Relaxed structures from a DFT study of Ti substituting for Cu at the Σ5 (210)[001] symmetric tilt grain boundary in fcc Cu; one Ti atom per 0.14 nm² of boundary, pulled along its normal at 0 K with the lateral lattice held, 30-site bicrystal 3.6 Å across at its narrowest with boundaries 12 Å apart

They can include metastable forms, forms that only their symmetry keeps from distorting, and reference structures, such as a clean host or a free molecule. Many lattices were held, and may come from another functional. Learned potentials proposed many of the starting structures, and made any amorphous part.

A periodic cell (28 Cu and 2 Ti atoms), relaxed in r2SCAN with the lattice held, which leaves a tensile stress of 1.1 GPa along z:
30
Lattice="3.5828 0 0 -1.7914 4.0057 0 0 0 24.735" pbc="T T T"
Cu -0.895 3.645 0.171
Cu 0.897 1.972 1.001
Cu 2.688 0.403 1.728
Cu -0.896 2.812 2.579
Cu 0.896 1.201 3.371
Cu 0.895 3.606 4.174
Cu 2.686 2.004 4.979
Cu 0.894 0.402 5.784
Cu 0.893 2.807 6.587
Cu 2.684 1.195 7.379
Cu -0.9 3.604 8.23
Cu 0.891 2.035 8.958
Cu 2.683 0.363 9.787
Cu 0.891 1.189 11.164
Ti -0.899 2.806 11.159
Cu 2.683 0.362 12.539
Cu 0.892 2.035 13.368
Cu -0.899 3.604 14.096
Cu 2.685 1.195 14.947
Cu 0.893 2.807 15.739
Cu 0.894 0.402 16.542
Cu 2.686 2.003 17.347
Cu 0.895 3.605 18.152
Cu 0.896 1.2 18.955
Cu -0.895 2.812 19.747
Cu 2.688 0.403 20.598
Cu 0.897 1.972 21.326
Cu -0.895 3.645 22.155
Ti 2.688 1.201 23.529
Cu 0.897 2.817 23.531

A periodic cell (28 Cu and 2 Ti atoms), relaxed in r2SCAN with the lattice held, which leaves a tensile stress of 6.2 GPa along z:
30
Lattice="3.5828 0 0 -1.7914 4.0057 0 0 0 25.4771" pbc="T T T"
Cu -0.895 3.656 0.173
Cu 0.898 1.97 1.08
Cu 2.689 0.394 1.818
Cu -0.895 2.823 2.674
Cu 0.897 1.225 3.493
Cu 0.896 3.641 4.316
Cu -0.896 2.051 5.139
Cu 0.895 0.457 5.959
Cu 0.894 2.869 6.79
Cu 2.684 1.273 7.598
Cu -0.898 3.694 8.455
Cu 0.892 2.131 9.242
Cu 2.683 0.5 10.067
Ti -0.901 2.918 11.261
Cu 0.891 1.305 11.573
Cu 2.682 0.338 12.908
Cu 0.889 2.026 13.82
Cu -0.902 3.603 14.557
Cu 2.682 1.174 15.414
Cu 0.89 2.774 16.233
Cu 0.89 0.358 17.057
Cu 2.682 1.948 17.879
Cu 0.892 3.542 18.701
Cu 0.893 1.131 19.532
Cu -0.898 2.727 20.341
Cu 2.685 0.307 21.198
Cu 0.895 1.872 21.984
Cu -0.896 3.504 22.81
Ti 2.688 1.085 24.01
Cu 0.896 2.697 24.311

A periodic cell (28 Cu and 2 Ti atoms), relaxed in r2SCAN with the lattice held, which leaves a tensile stress of 9.6 GPa along z:
30
Lattice="3.5828 0 0 -1.7914 4.0057 0 0 0 26.2191" pbc="T T T"
Cu -0.896 3.784 0.132
Cu 0.896 2.087 1.189
Cu 2.687 0.494 1.913
Cu -0.896 2.94 2.783
Cu 0.894 1.346 3.625
Cu 0.895 3.771 4.463
Cu -0.897 2.187 5.3
Cu 0.893 0.597 6.136
Cu 0.893 3.011 6.983
Cu 2.684 1.425 7.811
Cu -0.898 3.848 8.671
Cu 0.893 2.284 9.501
Cu 2.684 0.683 10.336
Ti -0.899 3.095 11.429
Cu 0.893 1.484 11.974
Cu 2.685 0.229 13.243
Cu 0.893 1.926 14.299
Cu -0.898 3.518 15.023
Cu 2.685 1.072 15.892
Cu 0.895 2.666 16.735
Cu 0.894 0.241 17.573
Cu 2.686 1.826 18.41
Cu 0.896 3.416 19.246
Cu 0.896 1.002 20.093
Cu -0.895 2.588 20.92
Cu 2.687 0.166 21.78
Cu 0.896 1.73 22.611
Cu -0.895 3.33 23.446
Ti 2.688 0.918 24.538
Cu 0.896 2.529 25.083

A periodic cell (28 Cu and 2 Ti atoms), relaxed in r2SCAN with the lattice held, which leaves a tensile stress of 12.8 GPa along z:
30
Lattice="3.5828 0 0 -1.7914 4.0057 0 0 0 26.9612" pbc="T T T"
Cu -0.895 3.862 0.117
Cu 0.899 2.172 1.256
Cu 2.689 0.568 2.006
Cu -0.894 3.016 2.887
Cu 0.897 1.429 3.741
Cu 0.898 3.858 4.604
Cu -0.894 2.277 5.455
Cu 0.896 0.69 6.308
Cu 0.896 3.106 7.172
Cu 2.687 1.525 8.018
Cu -0.895 3.949 8.89
Cu 0.896 2.386 9.753
Cu 2.687 0.8 10.598
Ti -0.894 3.205 11.673
Cu 0.897 1.59 12.352
Cu 2.689 0.154 13.598
Cu 0.897 1.844 14.738
Cu -0.894 3.448 15.487
Cu 2.689 1.001 16.368
Cu 0.898 2.588 17.223
Cu 0.897 0.159 18.085
Cu 2.689 1.74 18.936
Cu 0.898 3.327 19.789
Cu 0.899 0.911 20.654
Cu -0.893 2.492 21.499
Cu 2.689 0.069 22.371
Cu 0.898 1.632 23.235
Cu -0.893 3.218 24.079
Ti 2.689 0.813 25.154
Cu 0.897 2.428 25.832

A periodic cell (28 Cu and 2 Ti atoms), relaxed in r2SCAN with the lattice held, which leaves a tensile stress of 15.5 GPa along z:
30
Lattice="3.5828 0 0 -1.7914 4.0057 0 0 0 27.7032" pbc="T T T"
Cu -0.898 3.912 0.111
Cu 0.899 2.224 1.308
Cu 2.689 0.611 2.099
Cu -0.893 3.053 2.989
Cu 0.898 1.471 3.852
Cu 0.899 3.902 4.741
Cu -0.893 2.321 5.607
Cu 0.899 0.737 6.479
Cu 0.899 3.154 7.359
Cu 2.691 1.574 8.224
Cu -0.89 3.994 9.111
Cu 0.901 2.433 10.002
Cu 2.692 0.853 10.854
Ti -0.888 3.252 11.944
Cu 0.904 1.628 12.72
Cu 2.696 0.103 13.965
Cu 0.9 1.79 15.16
Cu -0.89 3.403 15.95
Cu 2.692 0.96 16.84
Cu 0.9 2.542 17.703
Cu 0.9 0.111 18.593
Cu 2.692 1.693 19.458
Cu 0.9 3.276 20.33
Cu 0.899 0.859 21.21
Cu -0.893 2.439 22.075
Cu 2.689 0.018 22.962
Cu 0.897 1.58 23.854
Cu -0.894 3.16 24.705
Ti 2.687 0.761 25.795
Cu 0.894 2.385 26.572

A periodic cell (28 Cu and 2 Ti atoms), relaxed in r2SCAN with the lattice held, which leaves a tensile stress of 17.5 GPa along z:
30
Lattice="3.5828 0 0 -1.7914 4.0057 0 0 0 28.4453" pbc="T T T"
Cu -0.902 3.967 0.101
Cu 0.9 2.274 1.361
Cu 2.69 0.652 2.198
Cu -0.892 3.085 3.095
Cu 0.899 1.505 3.965
Cu 0.899 3.934 4.876
Cu -0.893 2.349 5.757
Cu 0.899 0.766 6.646
Cu 0.898 3.182 7.539
Cu 2.69 1.601 8.424
Cu 0.899 0.012 9.325
Cu 0.899 2.455 10.242
Cu 2.69 0.873 11.097
Ti -0.89 3.265 12.217
Cu 0.903 1.633 13.091
Cu 2.696 0.043 14.322
Cu 0.898 1.736 15.583
Cu -0.893 3.357 16.42
Cu 2.69 0.925 17.318
Cu 0.898 2.504 18.189
Cu 0.898 0.076 19.1
Cu 2.69 1.659 19.98
Cu 0.898 3.242 20.87
Cu 0.898 0.826 21.762
Cu -0.894 2.408 22.648
Cu 0.897 3.997 23.55
Cu 0.896 1.553 24.467
Cu -0.895 3.136 25.322
Ti 2.685 0.744 26.441
Cu 0.892 2.375 27.313

A periodic cell (28 Cu and 2 Ti atoms), relaxed in r2SCAN with the lattice held, which leaves a tensile stress of 18.9 GPa along z:
30
Lattice="3.5828 0 0 -1.7914 4.0057 0 0 0 29.1874" pbc="T T T"
Cu 0.89 0.013 0.052
Cu 0.907 2.305 1.422
Cu 2.696 0.674 2.315
Cu -0.887 3.095 3.216
Cu 0.905 1.514 4.092
Cu 0.903 3.94 5.025
Cu -0.889 2.354 5.918
Cu 0.902 0.769 6.825
Cu 0.9 3.185 7.729
Cu 2.691 1.599 8.632
Cu 0.899 0.005 9.549
Cu 0.898 2.446 10.482
Cu 2.688 0.856 11.344
Ti -0.891 3.244 12.496
Cu 0.901 1.605 13.467
Cu 0.904 3.988 14.647
Cu 0.891 1.697 16.017
Cu -0.898 3.328 16.91
Cu 2.685 0.908 17.811
Cu 0.894 2.489 18.687
Cu 0.895 0.063 19.62
Cu 2.688 1.65 20.512
Cu 0.896 3.234 21.42
Cu 0.897 0.819 22.323
Cu -0.895 2.404 23.225
Cu 0.896 3.997 24.142
Cu 0.897 1.556 25.076
Cu -0.894 3.146 25.938
Ti 2.685 0.758 27.09
Cu 0.892 2.398 28.059

A periodic cell (28 Cu and 2 Ti atoms), relaxed in r2SCAN with the lattice held, which leaves a tensile stress of 19.4 GPa along z:
30
Lattice="3.5828 0 0 -1.7914 4.0057 0 0 0 29.5584" pbc="T T T"
Cu 0.884 0.026 0.011
Cu 0.903 2.311 1.456
Cu 2.692 0.676 2.388
Cu -0.892 3.09 3.283
Cu 0.901 1.511 4.163
Cu 0.9 3.937 5.101
Cu -0.892 2.351 5.997
Cu 0.9 0.768 6.911
Cu 0.9 3.184 7.817
Cu 2.693 1.599 8.726
Cu 0.902 0.005 9.647
Cu 0.902 2.444 10.589
Cu 2.693 0.85 11.451
Ti -0.884 3.237 12.624
Cu 0.912 1.596 13.648
Cu 0.92 3.97 14.773
Cu 0.891 1.69 16.238
Cu -0.899 3.324 17.176
Cu 2.687 0.91 18.067
Cu 0.894 2.489 18.947
Cu 0.896 0.063 19.887
Cu 2.688 1.649 20.783
Cu 0.896 3.232 21.697
Cu 0.897 0.816 22.604
Cu -0.894 2.401 23.516
Cu 0.898 3.994 24.436
Cu 0.897 1.554 25.379
Cu -0.894 3.147 26.238
Ti 2.684 0.76 27.412
Cu 0.89 2.402 28.431

A periodic cell (28 Cu and 2 Ti atoms), relaxed in r2SCAN with the lattice held, which leaves a tensile stress of 19.3 GPa along z:
30
Lattice="3.5828 0 0 -1.7914 4.0057 0 0 0 29.7439" pbc="T T T"
Cu 0.919 2.289 1.463
Cu 2.715 0.657 2.424
Cu -0.871 3.066 3.307
Cu 0.921 1.487 4.186
Cu 0.92 3.912 5.127
Cu -0.871 2.325 6.023
Cu 0.922 0.742 6.935
Cu 0.921 3.157 7.843
Cu 2.715 1.569 8.751
Cu -0.868 3.982 9.674
Cu 0.924 2.411 10.612
Cu 2.715 0.816 11.477
Ti -0.861 3.203 12.647
Cu 0.933 1.562 13.708
Cu 0.949 3.934 14.723
Cu 0.866 1.712 16.383
Cu -0.929 3.341 17.385
Cu 2.658 0.936 18.253
Cu 0.866 2.511 19.129
Cu 0.868 0.085 20.071
Cu 2.659 1.671 20.967
Cu 0.867 3.252 21.876
Cu 0.869 0.835 22.781
Cu -0.924 2.421 23.69
Cu 2.659 0.006 24.609
Cu 0.866 1.572 25.55
Cu -0.925 3.165 26.411
Ti 2.653 0.778 27.572
Cu 0.857 2.418 28.597
Cu 0.842 0.04 29.679

A periodic cell (28 Cu and 2 Ti atoms), relaxed in PBEsol with the lattice held, which leaves a tensile stress of 1.2 GPa along z:
30
Lattice="3.5692 0 0 -1.7846 3.9905 0 0 0 24.6412" pbc="T T T"
Cu -0.893 3.631 0.158
Cu 0.892 1.962 0.985
Cu 2.676 0.399 1.711
Cu -0.894 2.798 2.558
Cu 0.891 1.193 3.348
Cu 0.89 3.589 4.148
Cu 2.674 1.993 4.951
Cu 0.889 0.397 5.753
Cu 0.888 2.793 6.553
Cu 2.672 1.187 7.344
Cu -0.898 3.587 8.191
Cu 0.886 2.023 8.917
Cu 2.671 0.355 9.744
Cu 0.887 1.178 11.11
Ti -0.898 2.788 11.116
Cu 2.671 0.357 12.479
Cu 0.886 2.024 13.305
Cu -0.898 3.588 14.032
Cu 2.672 1.188 14.878
Cu 0.888 2.794 15.669
Cu 0.889 0.398 16.469
Cu 2.674 1.993 17.271
Cu 0.89 3.589 18.074
Cu 0.891 1.193 18.874
Cu -0.894 2.799 19.665
Cu 2.676 0.399 20.511
Cu 0.892 1.963 21.238
Cu -0.893 3.63 22.064
Ti 2.676 1.199 23.427
Cu 0.892 2.809 23.433

A periodic cell (28 Cu and 2 Ti atoms), relaxed in PBEsol with the lattice held, which leaves a tensile stress of 6.6 GPa along z:
30
Lattice="3.5692 0 0 -1.7846 3.9905 0 0 0 25.3805" pbc="T T T"
Cu -0.901 3.63 0.153
Cu 0.883 1.945 1.053
Cu 2.668 0.371 1.788
Cu -0.902 2.783 2.64
Cu 0.883 1.183 3.46
Cu 0.883 3.583 4.276
Cu 2.667 1.991 5.098
Cu 0.882 0.398 5.918
Cu 0.881 2.798 6.735
Cu 2.666 1.197 7.556
Cu -0.905 3.61 8.408
Cu 0.88 2.035 9.139
Cu 2.664 0.348 10.05
Cu 0.879 1.295 11.378
Ti -0.905 2.9 11.69
Cu 2.664 0.487 12.874
Cu 0.879 2.107 13.691
Cu -0.905 3.658 14.481
Cu 2.664 1.241 15.337
Cu 0.88 2.826 16.141
Cu 0.881 0.419 16.974
Cu 2.665 1.997 17.792
Cu 0.881 3.576 18.61
Cu 0.882 1.169 19.443
Cu -0.903 2.754 20.246
Cu 2.667 0.337 21.103
Cu 0.883 1.889 21.892
Cu -0.902 3.511 22.708
Ti 2.668 1.096 23.905
Cu 0.883 2.702 24.198

A periodic cell (28 Cu and 2 Ti atoms), relaxed in PBEsol with the lattice held, which leaves a tensile stress of 10.8 GPa along z:
30
Lattice="3.5692 0 0 -1.7846 3.9905 0 0 0 26.1197" pbc="T T T"
Cu -0.902 3.677 0.133
Cu 0.882 1.975 1.132
Cu 2.666 0.382 1.875
Cu -0.903 2.795 2.736
Cu 0.881 1.195 3.577
Cu 0.881 3.591 4.414
Cu 2.665 1.994 5.25
Cu 0.88 0.397 6.087
Cu 0.88 2.792 6.923
Cu 2.665 1.191 7.764
Cu -0.905 3.604 8.625
Cu 0.88 2.011 9.368
Cu 2.663 0.309 10.368
Cu 0.878 1.404 11.672
Ti -0.906 3.006 12.159
Cu 2.663 0.59 13.275
Cu 0.879 2.179 14.097
Cu -0.905 3.718 14.931
Cu 2.664 1.285 15.801
Cu 0.879 2.851 16.62
Cu 0.88 0.43 17.475
Cu 2.665 1.994 18.311
Cu 0.882 3.557 19.146
Cu 0.882 1.135 20.001
Cu -0.902 2.702 20.822
Cu 2.667 0.271 21.69
Cu 0.883 1.81 22.524
Cu -0.902 3.399 23.346
Ti 2.667 0.982 24.462
Cu 0.882 2.585 24.949

A periodic cell (28 Cu and 2 Ti atoms), relaxed in PBEsol with the lattice held, which leaves a tensile stress of 14.2 GPa along z:
30
Lattice="3.5692 0 0 -1.7846 3.9905 0 0 0 26.8589" pbc="T T T"
Cu -0.902 3.735 0.093
Cu 0.88 2.011 1.181
Cu 2.665 0.399 1.946
Cu -0.905 2.806 2.823
Cu 0.88 1.203 3.675
Cu 0.88 3.591 4.54
Cu 2.664 1.987 5.392
Cu 0.879 0.384 6.244
Cu 0.879 2.772 7.108
Cu 2.663 1.168 7.96
Cu -0.906 3.576 8.839
Cu 0.878 1.962 9.601
Cu 2.661 0.236 10.698
Cu 0.877 1.489 11.968
Ti -0.907 3.089 12.592
Cu 2.662 0.671 13.677
Cu 0.877 2.239 14.507
Cu -0.908 3.768 15.376
Cu 2.661 1.325 16.26
Cu 0.877 2.878 17.098
Cu 0.877 0.442 17.97
Cu 2.663 1.993 18.824
Cu 0.878 3.544 19.678
Cu 0.879 1.11 20.55
Cu -0.906 2.663 21.388
Cu 2.664 0.219 22.272
Cu 0.88 1.748 23.141
Cu -0.905 3.316 23.969
Ti 2.665 0.898 25.059
Cu 0.881 2.499 25.675

A periodic cell (28 Cu and 2 Ti atoms), relaxed in PBEsol with the lattice held, which leaves a tensile stress of 16.7 GPa along z:
30
Lattice="3.5692 0 0 -1.7846 3.9905 0 0 0 27.5982" pbc="T T T"
Cu -0.899 3.817 0.038
Cu 0.882 2.066 1.215
Cu 2.667 0.435 2.019
Cu -0.902 2.831 2.914
Cu 0.882 1.224 3.773
Cu 0.883 3.605 4.669
Cu 2.667 1.994 5.537
Cu 0.882 0.383 6.406
Cu 0.882 2.763 7.302
Cu 2.667 1.157 8.16
Cu -0.903 3.552 9.057
Cu 0.882 1.92 9.859
Cu 2.664 0.168 11.038
Cu 0.881 1.53 12.285
Ti -0.903 3.132 13.014
Cu 2.666 0.715 14.097
Cu 0.881 2.272 14.932
Cu -0.904 3.793 15.828
Cu 2.665 1.346 16.726
Cu 0.881 2.89 17.58
Cu 0.881 0.448 18.464
Cu 2.666 1.992 19.337
Cu 0.882 3.536 20.207
Cu 0.882 1.093 21.092
Cu -0.902 2.639 21.946
Cu 2.667 0.191 22.844
Cu 0.883 1.713 23.74
Cu -0.902 3.269 24.575
Ti 2.667 0.852 25.659
Cu 0.883 2.456 26.387

A periodic cell (28 Cu and 2 Ti atoms), relaxed in PBEsol with the lattice held, which leaves a tensile stress of 18.4 GPa along z:
30
Lattice="3.5692 0 0 -1.7846 3.9905 0 0 0 28.3374" pbc="T T T"
Cu 0.884 2.112 1.237
Cu 2.669 0.464 2.092
Cu -0.901 2.845 3.004
Cu 0.884 1.236 3.868
Cu 0.884 3.608 4.796
Cu 2.668 1.99 5.682
Cu 0.883 0.372 6.567
Cu 0.883 2.743 7.495
Cu 2.668 1.135 8.359
Cu -0.902 3.515 9.271
Cu 0.884 1.867 10.126
Cu 2.664 0.079 11.393
Cu 0.881 1.531 12.613
Ti -0.903 3.138 13.437
Cu 2.666 0.722 14.532
Cu 0.881 2.275 15.371
Cu -0.903 3.793 16.287
Cu 2.666 1.346 17.198
Cu 0.882 2.889 18.069
Cu 0.882 0.444 18.961
Cu 2.668 1.986 19.848
Cu 0.884 3.528 20.736
Cu 0.884 1.084 21.627
Cu -0.9 2.627 22.497
Cu 2.67 0.18 23.409
Cu 0.886 1.699 24.325
Cu -0.9 3.252 25.164
Ti 2.669 0.837 26.261
Cu 0.885 2.444 27.087
Cu -0.898 3.899 28.306

A periodic cell (28 Cu and 2 Ti atoms), relaxed in PBEsol with the lattice held, which leaves a tensile stress of 19.5 GPa along z:
30
Lattice="3.5692 0 0 -1.7846 3.9905 0 0 0 29.0767" pbc="T T T"
Cu 0.88 2.139 1.276
Cu 2.664 0.482 2.193
Cu -0.905 2.85 3.109
Cu 0.879 1.239 3.98
Cu 0.881 3.607 4.927
Cu 2.665 1.986 5.827
Cu 0.881 0.365 6.728
Cu 0.88 2.733 7.674
Cu 2.665 1.122 8.545
Cu -0.904 3.489 9.461
Cu 0.883 1.831 10.381
Cu 0.878 3.96 11.802
Cu 0.881 1.505 12.941
Ti -0.905 3.112 13.866
Cu 2.664 0.7 14.981
Cu 0.878 2.257 15.832
Cu -0.906 3.779 16.758
Cu 2.664 1.336 17.684
Cu 0.879 2.882 18.569
Cu 0.88 0.44 19.465
Cu 2.665 1.985 20.368
Cu 0.881 3.53 21.27
Cu 0.882 1.087 22.164
Cu -0.903 2.633 23.053
Cu 2.668 0.19 23.979
Cu 0.883 1.713 24.904
Cu -0.902 3.269 25.755
Ti 2.666 0.857 26.869
Cu 0.88 2.466 27.792
Cu 0.882 0.009 28.933

A periodic cell (28 Cu and 2 Ti atoms), relaxed in PBEsol with the lattice held, which leaves a tensile stress of 19.4 GPa along z:
30
Lattice="3.5692 0 0 -1.7846 3.9905 0 0 0 29.4463" pbc="T T T"
Cu 0.877 2.101 1.329
Cu 2.663 0.451 2.307
Cu -0.907 2.818 3.196
Cu 0.878 1.214 4.071
Cu 0.879 3.588 5.016
Cu 2.663 1.974 5.917
Cu 0.878 0.359 6.816
Cu 0.878 2.734 7.763
Cu 2.663 1.129 8.635
Cu -0.907 3.499 9.532
Cu 0.88 1.847 10.497
Cu 0.881 3.878 12.084
Cu 0.882 1.465 13.13
Ti -0.904 3.073 14.103
Cu 2.663 0.667 15.215
Cu 0.878 2.229 16.078
Cu -0.906 3.763 16.999
Cu 2.664 1.326 17.927
Cu 0.878 2.878 18.818
Cu 0.879 0.441 19.711
Cu 2.664 1.992 20.616
Cu 0.88 3.542 21.521
Cu 0.88 1.106 22.413
Cu -0.904 2.657 23.305
Cu 2.665 0.22 24.233
Cu 0.881 1.753 25.154
Cu -0.904 3.316 26.016
Ti 2.665 0.909 27.128
Cu 0.879 2.516 28.112
Cu 0.881 0.11 29.135

A periodic cell (28 Cu and 2 Ti atoms), relaxed in PBEsol with the lattice held, which leaves a tensile stress of 19.6 GPa along z:
30
Lattice="3.5692 0 0 -1.7846 3.9905 0 0 0 29.2615" pbc="T T T"
Cu 0.888 2.144 1.29
Cu 2.676 0.487 2.226
Cu -0.894 2.853 3.141
Cu 0.891 1.244 4.012
Cu 0.891 3.611 4.964
Cu 2.675 1.992 5.865
Cu 0.889 0.372 6.768
Cu 0.89 2.74 7.717
Cu 2.674 1.131 8.59
Cu -0.896 3.498 9.502
Cu 0.891 1.838 10.443
Cu 0.884 3.938 11.921
Cu 0.886 1.5 13.03
Ti -0.9 3.11 13.978
Cu 2.668 0.699 15.096
Cu 0.883 2.257 15.951
Cu -0.901 3.782 16.877
Cu 2.669 1.341 17.806
Cu 0.884 2.888 18.697
Cu 0.884 0.447 19.592
Cu 2.67 1.993 20.498
Cu 0.886 3.539 21.403
Cu 0.887 1.097 22.299
Cu -0.898 2.644 23.19
Cu 2.672 0.203 24.119
Cu 0.888 1.727 25.045
Cu -0.897 3.285 25.9
Ti 2.672 0.875 27.017
Cu 0.886 2.483 27.965
Cu 0.888 0.047 29.075

A periodic cell (28 Cu and 2 Ti atoms), relaxed in RPBE with the lattice held, which leaves a tensile stress of 1.5 GPa along z:
30
Lattice="3.6801 0 0 -1.84 4.1144 0 0 0 25.4065" pbc="T T T"
Cu -0.921 3.743 0.155
Cu 0.92 2.015 1.012
Cu 2.759 0.406 1.761
Cu -0.922 2.881 2.637
Cu 0.918 1.227 3.454
Cu 0.917 3.698 4.281
Cu 2.757 2.054 5.11
Cu 0.917 0.41 5.939
Cu 0.916 2.881 6.766
Cu 2.756 1.227 7.583
Cu -0.925 3.701 8.459
Cu 0.914 2.092 9.208
Cu 2.755 0.364 10.065
Cu 0.915 1.217 11.461
Ti -0.925 2.873 11.461
Cu 2.755 0.363 12.858
Cu 0.914 2.091 13.715
Cu -0.925 3.701 14.464
Cu 2.755 1.226 15.34
Cu 0.915 2.879 16.157
Cu 0.916 0.408 16.984
Cu 2.757 2.052 17.813
Cu 0.917 3.695 18.642
Cu 0.918 1.225 19.47
Cu -0.922 2.879 20.286
Cu 2.759 0.404 21.162
Cu 0.92 2.014 21.912
Cu -0.921 3.741 22.768
Ti 2.758 1.234 24.16
Cu 0.919 2.889 24.166

A periodic cell (28 Cu and 2 Ti atoms), relaxed in RPBE with the lattice held, which leaves a tensile stress of 5.3 GPa along z:
30
Lattice="3.6801 0 0 -1.84 4.1144 0 0 0 26.1687" pbc="T T T"
Cu -0.923 3.597 0.183
Cu 0.918 1.924 1.026
Cu 2.758 0.33 1.843
Cu -0.923 2.823 2.729
Cu 0.917 1.191 3.56
Cu 0.916 3.675 4.418
Cu 2.756 2.05 5.263
Cu 0.915 0.425 6.108
Cu 0.915 2.908 6.966
Cu 2.754 1.276 7.797
Cu -0.926 3.769 8.683
Cu 0.914 2.175 9.499
Cu 2.754 0.501 10.342
Ti -0.926 2.992 11.519
Cu 0.914 1.341 11.879
Cu 2.753 0.331 13.217
Cu 0.914 2.088 14.182
Cu -0.926 3.717 14.928
Cu 2.755 1.23 15.808
Cu 0.915 2.882 16.656
Cu 0.916 0.409 17.5
Cu 2.756 2.054 18.345
Cu 0.917 3.698 19.191
Cu 0.918 1.226 20.035
Cu -0.923 2.877 20.883
Cu 2.758 0.39 21.762
Cu 0.918 2.019 22.508
Cu -0.921 3.777 23.477
Cu 0.918 2.759 24.812
Ti 2.758 1.109 25.18

A periodic cell (28 Cu and 2 Ti atoms), relaxed in RPBE with the lattice held, which leaves a tensile stress of 8.3 GPa along z:
30
Lattice="3.6801 0 0 -1.84 4.1144 0 0 0 26.9309" pbc="T T T"
Cu -0.921 3.476 0.211
Cu 0.92 1.836 1.06
Cu 2.759 0.256 1.922
Cu -0.92 2.765 2.821
Cu 0.919 1.152 3.67
Cu 0.919 3.652 4.548
Cu 2.758 2.043 5.412
Cu 0.918 0.434 6.275
Cu 0.917 2.934 7.154
Cu 2.757 1.321 8.002
Cu -0.924 3.83 8.901
Cu 0.917 2.25 9.763
Cu 2.757 0.61 10.611
Ti -0.923 3.104 11.72
Cu 0.917 1.458 12.257
Cu 2.755 0.264 13.554
Cu 0.917 2.045 14.633
Cu -0.923 3.697 15.388
Cu 2.758 1.21 16.281
Cu 0.918 2.865 17.146
Cu 0.917 0.399 18.014
Cu 2.759 2.05 18.874
Cu 0.919 3.701 19.735
Cu 0.919 1.236 20.602
Cu -0.921 2.89 21.468
Cu 2.759 0.403 22.363
Cu 0.919 2.054 23.114
Cu -0.92 3.84 24.204
Cu 0.919 2.627 25.492
Ti 2.759 0.982 26.038

A periodic cell (28 Cu and 2 Ti atoms), relaxed in RPBE with the lattice held, which leaves a tensile stress of 10.8 GPa along z:
30
Lattice="3.6801 0 0 -1.84 4.1144 0 0 0 27.6931" pbc="T T T"
Cu -0.923 3.403 0.257
Cu 0.917 1.784 1.11
Cu 2.757 0.214 2.009
Cu -0.923 2.732 2.923
Cu 0.916 1.133 3.788
Cu 0.916 3.644 4.682
Cu 2.755 2.047 5.565
Cu 0.915 0.45 6.447
Cu 0.914 2.961 7.341
Cu 2.754 1.362 8.206
Cu -0.926 3.88 9.121
Cu 0.914 2.31 10.02
Cu 2.754 0.691 10.873
Ti -0.926 3.187 11.953
Cu 0.913 1.542 12.626
Cu 2.751 0.172 13.87
Cu 0.917 1.992 15.07
Cu -0.923 3.665 15.852
Cu 2.757 1.187 16.764
Cu 0.917 2.844 17.637
Cu 0.917 0.387 18.535
Cu 2.757 2.046 19.412
Cu 0.917 3.703 20.289
Cu 0.917 1.247 21.186
Cu -0.923 2.903 22.06
Cu 2.757 0.425 22.971
Cu 0.917 2.098 23.754
Cu -0.921 3.919 24.953
Cu 0.918 2.551 26.198
Ti 2.757 0.907 26.869

A periodic cell (28 Cu and 2 Ti atoms), relaxed in RPBE with the lattice held, which leaves a tensile stress of 12.5 GPa along z:
30
Lattice="3.6801 0 0 -1.84 4.1144 0 0 0 28.4553" pbc="T T T"
Cu -0.926 3.378 0.314
Cu 0.914 1.77 1.173
Cu 2.754 0.204 2.097
Cu -0.927 2.724 3.028
Cu 0.914 1.13 3.91
Cu 0.913 3.646 4.813
Cu 2.753 2.052 5.714
Cu 0.912 0.459 6.615
Cu 0.912 2.975 7.518
Cu 2.752 1.381 8.4
Cu -0.929 3.9 9.331
Cu 0.912 2.335 10.255
Cu 2.752 0.725 11.113
Ti -0.928 3.219 12.189
Cu 0.911 1.571 12.966
Cu 2.748 0.085 14.166
Cu 0.914 1.952 15.476
Cu -0.926 3.643 16.311
Cu 2.754 1.179 17.238
Cu 0.914 2.836 18.114
Cu 0.914 0.387 19.047
Cu 2.754 2.051 19.941
Cu 0.914 3.715 20.836
Cu 0.914 1.266 21.768
Cu -0.926 2.924 22.644
Cu 2.753 0.461 23.572
Cu 0.913 2.151 24.407
Cu -0.923 4.017 25.716
Cu 0.915 2.532 26.918
Ti 2.754 0.885 27.694

A periodic cell (28 Cu and 2 Ti atoms), relaxed in RPBE with the lattice held, which leaves a tensile stress of 13.6 GPa along z:
30
Lattice="3.6801 0 0 -1.84 4.1144 0 0 0 29.2175" pbc="T T T"
Cu -0.929 3.383 0.391
Cu 0.911 1.775 1.257
Cu 2.751 0.208 2.197
Cu -0.93 2.724 3.145
Cu 0.911 1.128 4.042
Cu 0.909 3.644 4.951
Cu 2.749 2.049 5.867
Cu 0.908 0.454 6.784
Cu 0.908 2.969 7.693
Cu 2.748 1.374 8.59
Cu -0.933 3.889 9.536
Cu 0.907 2.324 10.478
Cu 2.747 0.715 11.342
Ti -0.933 3.205 12.423
Cu 0.908 1.557 13.294
Cu 0.905 4.097 14.43
Cu 0.911 1.92 15.883
Cu -0.931 3.622 16.791
Cu 2.75 1.172 17.723
Cu 0.91 2.828 18.603
Cu 0.909 0.383 19.564
Cu 2.75 2.05 20.474
Cu 0.911 3.716 21.383
Cu 0.909 1.271 22.344
Cu -0.931 2.927 23.225
Cu 2.75 0.477 24.155
Cu 0.908 2.18 25.065
Cu 0.914 0.004 26.522
Cu 0.91 2.543 27.656
Ti 2.75 0.895 28.527

A periodic cell (28 Cu and 2 Ti atoms), relaxed in RPBE with the lattice held, which leaves a tensile stress of 13.9 GPa along z:
30
Lattice="3.6801 0 0 -1.84 4.1144 0 0 0 29.5986" pbc="T T T"
Cu -0.937 3.401 0.441
Cu 0.903 1.788 1.311
Cu 2.743 0.218 2.257
Cu -0.938 2.728 3.207
Cu 0.902 1.131 4.112
Cu 0.902 3.642 5.022
Cu 2.741 2.043 5.943
Cu 0.9 0.446 6.865
Cu 0.9 2.957 7.774
Cu 2.74 1.359 8.679
Cu -0.941 3.868 9.63
Cu 0.899 2.297 10.575
Cu 2.74 0.685 11.446
Ti -0.94 3.17 12.528
Cu 0.901 1.52 13.448
Cu 0.897 4.02 14.52
Cu 0.913 1.915 16.1
Cu -0.928 3.619 17.062
Cu 2.752 1.174 17.98
Cu 0.913 2.828 18.866
Cu 0.912 0.381 19.833
Cu 2.751 2.045 20.747
Cu 0.913 3.71 21.661
Cu 0.912 1.264 22.628
Cu -0.929 2.917 23.512
Cu 2.752 0.472 24.433
Cu 0.91 2.176 25.392
Cu 0.903 0.064 26.962
Cu 0.901 2.564 28.04
Ti 2.743 0.914 28.957
